Computed values

## free-standing (110) film of 10 cation layers cut from zinc blende (F-43m) GaN, orientation given in the axes of a 4.5 × 4.5 × 4.5 Å cell, both faces clean
r²SCAN+rVV10 results
remark: not checked against measurements
surface stress along the 3.18 Å cell edge (tensile positive): -1.00 N/m
in-plane surface stress normal to the 3.18 Å lattice vector (positive = tensile): -0.07 N/m
magnitude of the surface shear stress along the 3.18 Å cell edge: 0.01 N/m